Simulation summary

α-cristobalite SiO$_{2}$(101) with a single-silanol surface concentration of 4.9 × 10¹⁴ cm⁻², reaction O-H* + SiMe(NMe2)3 → O-SiMe(NMe2)2* + HNMe2 (first ligand exchange), simulation cell of area 1.63 nm²; r2SCAN+rVV10; d(Si–O) of the new bond in the product 1.66 angstrom